DFT results

Within r2SCAN on r2SCAN+rVV10 geometries, a polar o-phase (Pca21) Hf0.5Zr0.5O2 (010) film with 6 layers of metal ions and vacuum on both sides (polar axis c, Hf and Zr in alternate planes, 2×1 cell, bare, doped with 1 Ge for Hf per 53 Å² cell, dopants in the second cation layer) (remark: not checked against measurements) is found to have a solution energy (taking up rutile GeO2 and giving off monoclinic HfO2) of -0.176 eV per Ge and a change on doping in the vacuum-level step (face near the dopants minus far face) of 0.16 eV.